Computed values

1. C11b molybdenum disilicide, (1 0 1)-oriented surface, slab: large: r2SCAN meta-GGA F adsorption energy (r2SCAN) -1.403 eV